{"compound": "Ge2 Si1", "space_group": "Imm2", "method": "Tersoff (force field)", "lowest optical phonon at the zone centre (negative if imaginary) [cm⁻¹]": 141.2}
{"compound": "Ga2TeSe", "space_group": "P-6m2", "system": "at 4 GPa", "method": "PET-OMat-S+D3(BJ) (machine-learned potential)", "lowest optical phonon at the zone centre (negative if imaginary) [cm⁻¹]": 31.17}
{"compound": "S2 Ti1", "space_group": "P-3m1", "method": "r2SCAN+rVV10", "lowest optical phonon at the zone centre (negative if imaginary) [cm⁻¹]": 136.6}
{"compound": "wurtzite GaN", "space_group": "P63mc", "method": "DFT-PBE", "lowest optical phonon at the zone centre (negative if imaginary) [cm⁻¹]": 137.5, "mean electronic relative permittivity": 5.984, "expt.": "electronic permittivity = 5.35"}
{"compound": "ordered AlP0.5Sb0.5", "space_group": "R3m", "method": "DFT (LDA)", "lowest optical phonon at the zone centre (negative if imaginary) [cm⁻¹]": 70.85}
{"compound": "L12 YAl3", "method": "PET-OMat-S (machine-learned potential)", "lowest optical phonon at the zone centre (negative if imaginary) [cm⁻¹]": 166.3}
{"compound": "ordered In0.5Ga0.5P", "space_group": "P3m1", "method": "GFN1-xTB (tight binding)", "lowest optical phonon at the zone centre (negative if imaginary) [cm⁻¹]": 54.47}
{"compound": "ordered W0.5Mo0.5S2", "system": "nanosheet", "method": "DFT (LDA)", "lowest optical phonon at the zone centre (negative if imaginary) [cm⁻¹]": 146.3}